DFT results

r2SCAN on HSE06 geometries gives vanadium incorporated on the Ti sublattice in anatase TiO₂ (charge -1, spin 1, about C2v symmetry, nucleus: O with 2 Ti at 1.88 to 1.95 Å and 1 V at 1.97 Å, 1.97 Å from the atom with the most spin, mean of 2 alike) a spin density integrated over the atom's Voronoi cell of -0.004 electrons.
harmonic transition-state theory on RPBE//rev-vdW-DF2 gives the Rh(111) surface step CH₃CH₂I(a) → CH₃CHI(a) + H(a) (1.9 MeCp/nm² preadsorbed) (cell cross-section 1.57 nm^2) (remark: only an estimate, as no saddle converged; further bonds break past the saddle; the reactant is unbound in this method, so this means little) a log10 of the forward rate constant in s⁻¹ at 200 °C of 2.4, a log10 of the forward rate constant in s⁻¹ at 300 °C of 4.1 and a log10 of the forward rate constant in s⁻¹ at 400 °C of 5.3.